1. chalcopyrite CuBS₂: r2SCAN max. principal κ_L (300 K, BTE, r2SCAN) 12.80 W/(m K)
2. V₄Hf₃O₁₆ in P1̄: r2SCAN+U shear modulus of elasticity 48 GPa, E 129 GPa
3. AlCr₄SiB₄ in P2/m: r2SCAN largest atomic magnetic moment 0.44 Bohr magnetons, magnetic polarization J 0.01 T, magnitude of the spin polarization at the Fermi level 6 %
4. Al₃AgNaSi in P4/nmm: r2SCAN ρ 3.39 g/cm³, formation energy with respect to competing phases 16 meV per atom, cohesive energy 3.30 eV per atom, density of states at the Fermi level 0.17 per eV per atom
5. (011̄2)-oriented Nb₃Ta₅O₁₂ surface in P321: r2SCAN ionization potential (IP) 3.81 eV
6. MgMnF4 in Cmmm, temperature: 300: Boltzmann equation in PET-OMat, on a structure that the potential relaxed and DFT didn't mean phonon thermal conductivity κ_ph at room temperature from the Peierls-Boltzmann equation with a learned interatomic potential 9.63 W/(m K), κ_ph at room temperature along the most thermally conductive direction, from the BTE using a machine learning potential (MLP) 12.93 W/(m K), phonon thermal conductivity κ_ph in the direction where it is lowest, from the Boltzmann equation with an ML potential at room temperature 7.31 W/(m K), κ_L anisotropy (max/min) at room temperature from the phonon BTE with an ML potential 1.77, directionally averaged lattice thermal conductivity κ_L of the isotopically pure crystal at room temperature from the phonon BTE with an ML potential 9.66 W/(m K), mean frequency-normalised phonon linewidth at room temperature from MLIP-based Boltzmann transport 2.33 %
7. matlockite-type calcium fluorobromide, gap: HSE06, wavelength: 589, thickness: 500: r2SCAN calculated Kane parameter E_p for the transition across the lowest direct bandgap 0.00 eV
8. Sr4Al2TaNbO12 in P4/mmm: HSE06 ρ 6.15 g/cm³, formation energy with respect to competing phases 0 meV per atom
9. Lu₂IBr₅ in Fdd2, temperature: 300: Boltzmann equation in PET-MAD, on a structure that the potential relaxed and DFT didn't ratio of coherences' conductivity κ_C to total lattice thermal conductivity at room temperature (Boltzmann equation, machine-learned force field) 18.40 %, Γ_4ph/Γ_total of heat-carrying modes (300 K, BTE, ML potential) 18.5 %, MFP below which phonons contribute 50% of κ_lat at room temperature (ML potential, BTE) 15.2 nm, a-axis lattice thermal conductivity at room temperature (BTE, machine-learned potential) 0.71 W/(m K), MLIP-based phonon thermal conductivity in the b direction at room temperature from Boltzmann transport theory 0.95 W/(m K), c-axis phonon thermal conductivity κ_ph at room temperature (Boltzmann transport equation, MLFF) 0.41 W/(m K)
10. tetragonal SiS2 in I-42d, temperature: 300: r2SCAN max. principal κ_L (300 K, BTE, r2SCAN) 16.54 W/(m K), direction-averaged phonon thermal conductivity of the isotopically pure crystal at room temperature from the Boltzmann transport equation with r2SCAN 14.77 W/(m K), proportion of heat-carrying phonon scattering due to four-phonon interactions in an r2SCAN BTE calculation at room temperature 10.0 %, mean free path above which phonons carry half of the heat at room temperature (Boltzmann transport, r²SCAN) 45.7 nm, aa component of the lattice thermal conductivity tensor at room temperature (BTE with r2SCAN force constants) 13.47 W/(m K), lattice thermal cond. κ_latt ∥ b (T = 300 K, r2SCAN, Boltzmann eq.) 13.47 W/(m K)
11. Ti₃AlB₆O₁₆ in Cm: r2SCAN+U formation energy per atom -2.87 eV per atom
12. TiGe₂O₆ in Pnnm: HSE06 calculated band-gap energy 3.05 eV
13. MoSe2 in R3m: HSE06+D3 V/N 18.8 A^3/atom
14. (011̄2)-oriented Sn₅As₂Te₂ surface in P3̄m1: r2SCAN+rVV10 surface formation energy 0.40 J/m^2
15. HgGe₅Si₂SbAs in Imm2: r2SCANh formation energy per atom 0.07 eV per atom
16. Ta₃TiCu₃O₁₁ in Cc: r2SCAN V/N 11.5 A^3/atom
17. Mo₅Nb₆Hf in P3̄m1: r2SCAN formation energy per atom -0.09 eV per atom
18. GaInAg₂Te₂Se₂ in C2: r2SCAN V/N 29.3 A^3/atom
19. CrInS₃ in R3̄: r2SCAN (remark: the magnetic order is undecided) largest atomic magnetic moment 2.76 Bohr magnetons, magnetic polarization J 0.36 T, energy change from FM to the most stable non-FM ordering 6 meV per magnetic atom
20. AlGaZnSiAs₄ in I4̄: HSEsol, of the electrons alone, at long wavelengths n_max − n_min 0.008, index of refraction 3.136
21. AgGe₂Br₅ in C2/m, window: 150 450: HSE06+D3 Raman shift of the strongest line from 150 to 450 cm⁻¹ calculated with HSE06 164 1/cm, HSE06-calculated scattering efficiency S of the strongest Raman band in the 150–450 cm⁻¹ region 5922.4 10⁻⁹ per cm and steradian, HSE06 Raman efficiency summed over all non-longitudinal modes between 150 and 450 cm⁻¹ 6458.7 10⁻⁹ per cm and steradian, area of the dominant Raman band in the 150–450 cm⁻¹ window normalised to the whole-spectrum area, from the HSE06 hybrid functional 63 %, HSE06 maximum zone-center phonon frequency without the non-analytical term correction 218 1/cm
22. Hf₂MgN₃ in P3̄m1: r2SCAN shear modulus of elasticity 158 GPa, E 382 GPa
23. (100)-oriented Be₂ZnS₃ surface in Imm2: r2SCAN surface formation energy 0.66 J/m^2
24. Rh₂GeO₅ in P1̄: HSE06 calculated lowest direct bandgap 2.57 eV, bandgap calculated with spin–orbit coupling (SOC) 2.48 eV, ρ 6.76 g/cm³, formation energy with respect to competing phases 33 meV per atom
25. Cd₂Ge₂As₃P in C2: AMSET without the carriers' screening of phonons (r2SCAN's bands fitted to HSE06's, with spin-orbit coupling) AMSET-predicted Seebeck coefficient α at 900 K for 10¹⁹ cm⁻³ electron doping -133 uV/K, Fröhlich scattering rate for electrons in the pristine material at 900 K 18.0 per ps
26. ZrInI₃ in P3̄1m: r2SCAN+rVV10 net magnetic moment μ 0.00 Bohr magnetons per atom
27. RhAuAg₂S₄ in Pbam, temperature: 300: Boltzmann equation in PET-MAD, on a structure that the potential relaxed and DFT didn't mean phonon thermal conductivity κ_ph at room temperature from the Peierls-Boltzmann equation with a learned interatomic potential 6.03 W/(m K), κ_ph at room temperature along the most thermally conductive direction, from the BTE using a machine learning potential (MLP) 10.86 W/(m K), phonon thermal conductivity κ_ph in the direction where it is lowest, from the Boltzmann equation with an ML potential at room temperature 2.73 W/(m K), κ_L anisotropy (max/min) at room temperature from the phonon BTE with an ML potential 3.97, directionally averaged lattice thermal conductivity κ_L of the isotopically pure crystal at room temperature from the phonon BTE with an ML potential 6.11 W/(m K), mean frequency-normalised phonon linewidth at room temperature from MLIP-based Boltzmann transport 0.90 %
28. ZnCdSb₄ in P2₁2₁2₁, temperature: 600, bands: hse06, doping: 19: Boltzmann transport at a constant relaxation time (r2SCAN's bands fitted to HSE06's, with spin-orbit coupling) thermoelectric power from the band structure alone for 10¹⁹ electrons/cm³ at 600 K -384 uV/K, m*_cond (10¹⁹ electrons/cm³, 600 K) 0.42 m0, n-type complexity factor N_v*K* at 600 K and n = 10¹⁹ cm⁻³ 3.6, power factor S²σ at optimal electron doping at 600 K for a relaxation time of 10 fs 31.0 μW/(cm K²), (S²σ)_max for electron doping along the highest-PF axis (CRTA, τ = 10 fs, T = 600 K) 46.3 μW/(cm K²), n-type power factor anisotropy at 600 K (best-axis peak over worst-axis value at the same doping) 5.2
29. monoclinic copper germanium sulfide: r2SCAN net magnetic moment μ 0.00 Bohr magnetons per atom
30. rock-salt strontium polonide, temperature: 300, bands: hse06, carriers: electrons, doping: 19: phonons at Γ and the response to a field (r2SCAN+rVV10) static permittivity entered in the AMSET transport calculation 11.0, effective polar-optical-phonon (POP) energy 18 meV
31. indium nitride in P3m1: r2SCAN ρ 7.40 g/cm³, cohesive energy 3.52 eV per atom, density of states at the Fermi level 0.005 per eV per atom; vs experiment: InN (P63mc): density 6.81 g/cm³ (298 K), cohesive energy 3.86 eV per atom (heats of formation)
32. (12̄2)-oriented Ta₆O surface in P1̄: r2SCAN surface formation energy 2.50 J/m^2